Compound  Symmetry  Method  Incompressibility [GPa]
SrZnOTe  P6₃mc  r2SCAN meta-GGA  52
Sc₃GaC  Pm3̄m  r2SCAN+rVV10  109
Rh₃Pd₂  R3̄m  r2SCAN+rVV10  249
I-Cu₂WS₄  I4̄2m  r2SCAN+rVV10  32
Hg₂ZnS₃  Cmc2₁  r2SCAN meta-GGA  64
CoRu3  P-6m2  r2SCAN meta-GGA  291
Pd₆AgHg₅  P2/m  r2SCAN meta-GGA  131
normandite (NaCaMnTiSi₂O₈F)  -  r2SCAN+U  114
Cu₄Zn₃Ga₂  R3̄m  r2SCAN meta-GGA  113
Sn₅Te₆  C2/m  r2SCAN+rVV10  38
Nb₂Zn₃Al  P6₃/mmc  r2SCAN meta-GGA  156
In₅Bi₃  I4/mcm  r2SCAN+rVV10  48
Sn₃Se₄  Pbam  r2SCAN meta-GGA  21
Ba2Mn2O5  Cmcm  r2SCAN+U  95
Li₂BeSiS₄  Pc  r2SCAN+rVV10  55
Tc2N  P63/mmc  r2SCAN+rVV10  375